Calculated properties

Compound	Symmetry	System	Functional	Result
Ga4Ti2Zr(103)	I4/mmm, No. 139	-	r2SCAN	work function φ 3.77 eV
Au3Ba6Sb(010)	Amm2, No. 38	-	r2SCAN	γ_surf 0.34 J m-2
Ti5Te4	I4/m, No. 87	-	r²SCAN+rVV10	magnetization M 0.00 Bohr magnetons per atom
PbZrO3	Pbam	interstitial H	the study of a defect (r²SCAN, against HSE06's band edges)	defect formation energy at mid-gap under the most favorable growth conditions 0.76 eV